First-principles data

aniline adsorbed on bare Si(100), with buckled dimers (p(2×2)) (molecular adsorption, coverage 0.85 nm⁻²) was studied in ωB97M-V//r2SCAN+rVV10 (remark: the same calculation in r2SCAN+rVV10 missed its lab check), where its E_ad (negative values indicate attraction to the surface) equals -2.52 eV.

HfCl4 adsorbed on amorphous SiO2 with 2.1 OSiMe3 and 2.1 OH per nm² (coverage 0.69 per nm², intact) was studied in CCSD(T)-corrected RPA+rSE//r2SCAN+rVV10 (remark: not checked against measurements; distant slab atoms move, so it may depend on the cell's size; one small patch, and a learned potential made the glass; the surface is metastable, as it has a lower form), where its E_ad (negative values indicate attraction to the surface) equals -1.41 eV.